Q: What does SCAN give for NbTiS4 (P-6m2)?
A: The average DOS within approximately ±0.4 eV of the Fermi level is 0.495 states/eV per atom.

Task: estimate the DFT-PBEsol result for Cu4SnN4 (P-43m).
Answer: average DOS within approximately ±0.4 eV of the Fermi level 0.708 states/eV per atom

Task: estimate the DFT (LDA) result for lanthanum-site potassium in LaPd2Sb2 (P4/nmm) (1 in every 6 substituted).
Answer: average DOS within approximately ±0.4 eV of the Fermi level 0.416 states/eV per atom

Task: estimate the PBE+D3(BJ) result for a neutral vacant niobium site in NbMoS4 (P-3m1) (calculated in a cell of 36 atoms).
Answer: average DOS within approximately ±0.4 eV of the Fermi level 0.347 states/eV per atom

Q: What does vdW-DF-C09 give for a neutral tungsten antisite on the tantalum site in TaWAl6 (P4/mmm) (calculated in a cell of 32 atoms) (remark: doubtful: the cells may differ in a second way, such as a distortion that only some of them made, so their differences needn't come from the stated change)?
A: The average DOS within approximately ±0.4 eV of the Fermi level is 0.373 states/eV per atom.

Q: What does DFT-r2SCAN give for a neutral vacant aluminum site in PdAl2 (Fm-3m) (calculated in a cell of 48 atoms)?
A: The average DOS within approximately ±0.4 eV of the Fermi level is 0.348 states/eV per atom.

Q: What does DFT-PBE give for Ca2NiH4 (Cmmm)?
A: The average DOS within approximately ±0.4 eV of the Fermi level is 0.298 states/eV per atom.

Task: estimate the LAK result for a neutral silicon antisite on the carbon site in Ge3Si2C (P3m1) (calculated in a cell of 24 atoms).
Answer: average DOS within approximately ±0.4 eV of the Fermi level 0.083 states/eV per atom